- clean (110) facet of Mo, reaction Ru(C6H6)(chd) → Ru(C6H6)* + chd* (Ru(C6H6)(chd) = (benzene)(1,3-cyclohexadiene)ruthenium), 1.12 nm² cell: r²SCAN+rVV10 (remark: this method missed its lab check on barriers; from a constrained structure, not a true saddle) apparent barrier (transition state vs. separated reactants) -4.21 eV
- Hf substituting for one Si atom in the outermost atomic layer of Si-terminated CoSi$_2$(111): r²SCAN+rVV10 on rescaled rev-vdW-DF2 geometries (remark: the same calculation in rev-vdW-DF2 missed its lab check on pure metals; the thin clean slab is slightly more stable with its upper planes slid) Hf_Si defect formation energy with chemical potentials from solid Hf and solid Si 0.24 eV, E$_{segr}$ from a like site at 6.1 Å depth to this site (negative if exothermic) -0.36 eV
- Mo in place of one Rh atom 0.7 Å below the stepped Rh(211) surface: RPBE on rescaled rev-vdW-DF2 geometries (remark: the same calculation in rev-vdW-DF2 missed its lab check on pure metals) Mo_Rh defect formation energy with chemical potentials from solid Mo and solid Rh -0.66 eV, E$_{segr}$ from a like site at 4.5 Å depth to this site (negative if exothermic) 0.16 eV
- wurtzite AlN [P6$_3$mc, no. 186], $\mathrm{Ge_{N}}$, in its lowest form at each charge: r2SCAN (remark: not checked against measurements) (0/-1) acceptor level above the valence band 2.43 eV, d(E$_T$ − E$_V$)/dp, 0/-1 level 9 meV/GPa, pressure derivative of the (0/-1) level depth below the conduction-band minimum 33 meV/GPa
- gaseous ReS3⁺, singlet, cation of: rhenium trisulfide: PBE0-D3(BJ)//ωB97X-D3(BJ) triplet energy relative to the singlet (without ZPE) 0.13 eV
- a-SiOCN (11 at.% H, Si$_{40}$O$_{40}$N$_{18}$C$_{10}$H$_{14}$ supercell), reaction Si-O + NH3 → Si-NH2 + H-O of one molecule with one Si-O bond, at one 1.63 Å bond picked as typical, with the attacked Si bonded to 1 O, 2 N and 1 C, and the leaving O to 2 Si at an angle of 114° to the bond: r²SCAN+rVV10 (remark: the glass is a bond-switching model) ZPVE contribution to the reactant-complex energy (w.r.t. the infinitely separated molecule and glass) 0.09 eV, zero-point energy (ZPE) contribution to the transition state energy, referenced to the isolated molecule and the empty glass 0.01 eV, ZPVE contribution to the reaction energy ΔE$_r$ (w.r.t. the gas-phase reactant and guest-free glass) 0.11 eV
- zincblende Ge$_{0.5}$Si$_{0.5}$, $\mathrm{Ta_{Ge}}$, ordered model, charge -1, 2 unpaired electrons: HSE06 (remark: from a small supercell, whose images affect the defect strongly) Ta-Si bond length (4 nearest Si atoms) 2.48 angstrom, Ta–Si bond-stretching force constant (4 nearest Si neighbours) 10.3 eV/Å²
- Pca2_1 HfO$_2$ (101) slab in vacuum (8 cation layers), polar axis c, with 3 H2O taken up on each face and 1 × (H⁺ taken off on the positive face and H⁺ added on the negative face) per 36 Å² cell: one-shot HSE06 on r²SCAN+rVV10 orbitals and geometries (remark: this method missed its lab check; some molecules are loosely bound and turn easily; sensitive to the arrangement of H; the k-mesh can miss a band edge) bulk-based ionization potential (IP) of the positive polar face 7.62 eV, bulk-based ionization potential (IP) of the negative polar face 6.62 eV
- reaction NiCl$_2$(OH$_2$)(g) → NiCl(OH$_2$)(g) + Cl(g): B2GP-PLYP-D3(BJ)//ωB97X-D3(BJ) (remark: not checked against measurements) BDE(0 K) 2.85 eV
- Pd_6 adsorbed on a 2D h-BN monolayer, lowest form found, unreacted with the surface: PBEsol (remark: the same calculation in r2SCAN+rVV10 missed its lab check; the program warned about an electronic state) per-atom dissociation energy of the supported cluster into isolated adatoms 1.18 eV, energy to remove one atom from the cluster as an isolated adatom 1.65 eV, formation energy per atom relative to the bulk metal 1.91 eV, energy released per atom on forming the adsorbed cluster from free gas-phase atoms (positive if exothermic) 2.54 eV, fragmentation energy into adsorbed clusters of 4 and 2 atoms 2.52 eV, fragmentation energy into adsorbed clusters of 3 and 3 atoms 3.50 eV
- clean (110) facet of W, trimethylamine adsorbed, 1.13 nm² cell: transition-state theory on rev-vdW-DF2//r²SCAN+rVV10 (remark: this method missed its lab check on desorption) E$_a$(molecular desorption, 250 °C) in the Arrhenius rate law 1.12 eV, log10(k$_{des}$/s⁻¹) for molecular desorption at 150 °C 3.6, log10(k$_{des}$/s⁻¹) for molecular desorption at 250 °C 6.2, log10(k$_{des}$/s⁻¹) for molecular desorption at 350 °C 7.9, log10(k$_{des}$/s⁻¹) for molecular desorption at 450 °C 9.1
- In-Ga-O in the amorphous phase (In:Ga at. ratio 3:1), In atom (bonded to 6 O; 2.31 Å from the defect) at an O vacancy holding one H (charge +1; as H on metal; the missing O was bonded to 3 In and 1 Ga; nearest metals Ga at 1.8 Å, In at 2.3 Å, In at 2.4 Å, In at 2.8 Å and In at 3.7 Å): r2SCAN (remark: such values missed their lab check, which had only other elements; a learned potential made the glass) C_Q(¹¹⁵In) -342 MHz, electric-field-gradient (EFG) asymmetry η 0.57
- gaseous Mo(EtCp)2, name: bis(ethylcyclopentadienyl)molybdenum: PBE0-D3(BJ)//ωB97X-D3(BJ) vertical IP 5.69 eV, first adiabatic ionization energy 5.59 eV
- amorphous In-Ga-Zn-O (In:Ga:Zn = 1:3:6), Zn atom (neighbours O at 1.95, 2.02, 2.13 and 2.32 Å; H at 1.62 Å; nearest metal Ga at 2.76 Å; 1.62 Å from the defect) at an O vacancy holding one H (charge -1; as H on metal; the missing O was bonded to 2 Ga and 1 Zn; nearest metals Ga at 1.8 Å, Zn at 2.0 Å, Ga at 2.4 Å, Zn at 2.5 Å and Zn at 3.1 Å): HSE06 ΔSCF on r²SCAN geometries (remark: not checked against measurements; a learned potential made the glass; it may ionize in a larger cell; metals trap two of the electrons, and in HSE06 such forms are almost never as stable as charge +1; without the cell's charged background, about 0.2 eV higher per unit of positive charge) zinc 2p core-level binding energy minus its mean value in the film without defects -0.06 eV
- the transition state of the gas-phase ligand exchange Pt(CH3)2(cod) + SiH2Cl2 → Pt(CH3)(cod)Cl + SiH2ClCH3, singlet path; cod: 1,5-cyclooctadiene: ωB97X-D3(BJ) length of the forming Si–C bond 1.95 angstrom, MBO(Si···C) for the bond being formed 0.92
- amorphous In-Ga-Zn-O (In:Ga:Zn = 10:1:1), O atom (bonded to 4 In; to 3 In without the defect; 3.06 Å from the defect) at interstitial H (charge -1; as H on metal; nearest metals In at 1.8 Å, In at 2.0 Å, Ga at 3.2 Å, In at 3.3 Å and Zn at 3.5 Å): LAK on r²SCAN geometries (remark: such values missed their lab check; a learned potential made the glass; usually not the lowest form at this charge) ¹⁷O quadrupole coupling C_Q (eQV_zz/h) 2.18 MHz
- bare NiAl(110), O atom (bonded to C; one of 4 alike) of intact adsorbed Cr(CO)6, coverage 1.08 per nm²: PBEsol ΔSCF on r²SCAN+rVV10 geometries (remark: not checked against measurements; at best metastable, as a reacted form is lower; a charge-transfer final state, so the main line may lie higher) ΔBE(O 1s) vs. O bonded to C in Cr(CO)$_6$(g) (adsorbate-free surface work function Φ added) -2.01 eV
- NiF$_2$(a) → NiF(a) + F(a) on NiSi(111)-Ni/Si: r²SCAN+rVV10//rev-vdW-DF2 (remark: the same calculation in rev-vdW-DF2 missed its lab check; the saddle has no imaginary mode on a rigid slab; the surface itself rearranges; the barrier may be too low, as DFT didn't follow the whole path) activation energy (E$_a$) relative to the adsorbed reactant state 0.20 eV
- a free-standing (001) film of 6 cation layers cut from tetragonal (P42/nmc) Hf0.5Zr0.5O2, indexed on a 3.6 × 3.6 × 5.2 Å cell, Hf and Zr in alternate planes, at +3% biaxial strain, bare, held to its symmetry: one-shot HSE06 on r²SCAN+rVV10 orbitals and geometries (remark: not checked against measurements; keeps its phase only while its symmetry is held; the k-mesh can miss a band edge) electron affinity from the bulk CBM, averaged over both surfaces 3.11 eV
- Mo_3 cluster supported on a WSe$_2$ monolayer, lowest form found, unreacted with the surface: r²SCAN+rVV10 (remark: this method missed its lab check; rests on an intact structure that is metastable against reacting with the surface) energy to remove one atom from the cluster as an isolated adatom 2.14 eV
- ZrSiO4 [I41/amd], interstitial W: HSE06 (remark: a lower state may be missing; this method missed its lab check on levels) ZPL of the conduction-band-to-defect transition (initial charge state +3) 3.30 eV, Franck–Condon relaxation energy on electron trapping by the +3 charge state 0.88 eV, mean phonon energy of the q → q − 1 electron-capture transition with q = +3 79 meV, Huang–Rhys factor (lower bound) for electron capture in the +3 charge state 11.1, classical barrier for nonradiative electron capture in the +3 charge state 1.67 eV, free-to-bound emission peak (radiative electron capture, initial q = +3) 2.42 eV
- SiIN(CH$_3$)$_2$ adsorbate on (021)-oriented C49 TiSi$_2$ terminated by its Si plane (lattice constants a < c < b): rev-vdW-DF2 net QTAIM charge on the adsorbate -0.44 e, ΔΦ$_{ads}$ at an area of 1.36 nm² per adsorbate -0.53 eV, highest unscaled harmonic adsorbate frequency ω$_{max}$ 3020 cm^-1
- reaction ZrF$_3$(NH$_2$)(g) → ZrF$_2$(NH$_2$)(g) + F(g): B2GP-PLYP-D3(BJ)//ωB97X-D3(BJ) (remark: not checked against measurements) BDE(0 K) 6.67 eV
- the aqueous cleavage of the Si-Ge bond of SiH(GeH3)2-GeH3 (a cluster model of SiGe) by water, 3 further explicit waters, in pure water, associative path: r²SCAN-D4/SMD//B3LYP-D4 (remark: this method missed its lab check; the change with temperature is unreliable; ωB97M-V's barriers for Ge and SiGe are far above those from measured etch rates) log10(k$_{Eyring}$/s⁻¹) per bond at 80 °C in pure water -5.5, log10(k$_{Eyring}$/s⁻¹) per bond at 160 °C in pure water -3.6
- C on Cl's site in free-standing monolayer BiOCl: HSE06 (remark: the same atoms are lower as another defect; one charge is never the lowest in HSE06 (negative U); such values missed their lab check) (+2/+1) double donor level above the valence band 3.03 eV, (+2/+1) double donor level below the conduction band 0.74 eV, (+2/+1) charge transition level relative to the vacuum level -5.15 eV, (+1/0) donor level above the valence band 3.46 eV, (+1/0) donor level below the conduction band 0.31 eV, (+1/0) charge transition level relative to the vacuum level -4.72 eV
- rhombohedral YOF [R-3m], interstitial As: r2SCAN nearest-neighbour distance d$_{NN}$ of As (neighbour: O), charge +1 1.89 angstrom, nearest-neighbour distance d$_{NN}$ of As (neighbour: O), charge -1 1.89 angstrom
- amorphous In-Ga-Zn oxide (In:Ga:Zn = 3:1:1), O atom (bonded to 2 In, 1 Ga and 1 Zn at 1.87 to 2.54 Å), defect-free, quenched sample 3: r²SCAN with semicore states (remark: such values missed their lab check; a learned potential made the glass) ¹⁷O quadrupole coupling C_Q (eQV_zz/h) -2.65 MHz
- reaction Cu(dmap)* → Cu* + dmap* on Al-terminated θ-CuAl2(001), dmap: 1-dimethylamino-2-propoxide: optB88-vdW//rev-vdW-DF2 (remark: this method puts whole depositions too far uphill; the surface itself rearranges) energy change of the surface reaction, each species adsorbed on its own -0.22 eV
- elementary step Al(CH3)2Cl* + RuCl4* → Al(CH3)2Cl2* + RuCl3* on Al-terminated RuAl(100): harmonic transition-state theory on rev-vdW-DF2 (remark: this method missed its lab check on barriers; a bond is so stretched that an adsorbate may be little more than its pieces; close to its periodic image, so may depend on the cell's size; further bonds break past the saddle) log10 of the reverse rate constant in s⁻¹ at 300 °C, per site at unit coverages 4.3
- an O vacancy near the interface of amorphous Al2O3 on amorphous InGa3Zn2O8, 2.6 Å into the amorphous InGa3Zn2O8 from interface 1, at a site bonded to 1 Ga + 2 Zn: HISS (remark: one site in one model; a metastable level in HSE06; the glass itself may hold the carrier; includes a wider rearrangement of the stack; not converged with the cell's size; a lower structure may be missing; the same calculation in HSE06 missed its lab check) ε(+2/+1) − E$_{VBM}$, a-InGa$_3$Zn$_2$O$_8$ 3.79 eV
- melt-quenched amorphous InGaZnO$_4$ (quench rate 3 K/ps), O atom (neighbours In at 2.10 Å (which has 5 O), In at 2.14 Å (6 O), In at 2.15 Å (6 O); 2.76 Å from the defect) at an O vacancy holding one H (charge +1; as H on metal; the missing O was bonded to 2 In and 1 Ga; nearest metals Ga at 1.9 Å, In at 2.0 Å, In at 2.4 Å, Ga at 3.3 Å and Zn at 3.4 Å): HSE06 on r²SCAN geometries (remark: such values missed their lab check; a learned potential made the glass) ¹⁷O quadrupole coupling C_Q (eQV_zz/h) 3.94 MHz, electric-field-gradient (EFG) asymmetry η 0.48
- clean AlAs(110), band of the Al-As stretch of AsH bonded to Al and C (mixed with the motion of the slab's own bonds; one mode per cell) at the reacting site after the step AsH2C(CH3)3(g) → AsHC(CH3)3* + H* (at two bonded surface atoms (bare Al and bare As)), 1.4 nm² cell: PBEsol (remark: not checked against measurements; the product may have lower forms) infrared intensity per cell for polarization perpendicular to the surface 4.6 km/mol